Calculated properties

| Crystal | Space group | Theory | Shear modulus [GPa] | Young's modulus of elasticity [GPa] |
|---|---|---|---|---|
| SnZrO4 | Cmmm, #65 | r²SCAN | 98 | 255 |
| CdTlRbS3 | Cc, #9 | r2SCAN+rVV10 | 11 | 31 |
| Li6CuB4O10 | P-1 | r2SCAN+U | 36 | 92 |
| ordered inverse spinel SnMg2O4 | P4122, #91 | r²SCAN | 75 | 192 |
| InSc3O6 | Ia-3, #206 | r²SCAN | 77 | 201 |
| Fe2U2C3 | C2/m, #12 | r²SCAN | 112 | 264 |
| Tl2SiTe4 | Pnma, #62 | r2SCAN+rVV10 | 11 | 29 |
| HgBS | P-3m1 | r2SCAN+rVV10 | 27 | 69 |
| Zn2Ac | Imma, #74 | r²SCAN | 15 | 40 |
| langbeinite-type Mo3Ni2Cs2O12 | - | r2SCAN+U | 32 | 79 |
| half-Heusler NaMgP | F-43m | r²SCAN | 34 | 82 |
| Sc4CO3 | Pm-3m, #221 | r²SCAN | 140 | 337 |